Q: What does DFT-r2SCAN give for Ga-site In (site 1 of 5) in ordered Ga0.625Al0.375P0.375As0.625 (#156) (1 of 15 replaced)?
A: The substitution energy E_sub is 0.2 eV.

Task: estimate the vdW-DF3-opt1 result for Ta substituting for V in Sr2V2O7 (C2/m) (1 in 6) (remark: doubtful: it includes the strain energy of another functional's geometry).
Answer: substitution energy E_sub -0.8 eV

Task: estimate the DFT-HSE06 result for Ge substituting for Sb (3-fold site) in BaSb3 (C2/m) (1 in 24).
Answer: substitution energy E_sub 0.4 eV

Q: What does DFT-r2SCAN give for Cu substituting for Fe in cubic BaFeO3 (Pm-3m) (1 in 7) (remark: doubtful: the cells may differ in a second way, such as a distortion that only some of them made, so their differences needn't come from the stated change)?
A: The substitution energy E_sub is 2.7 eV.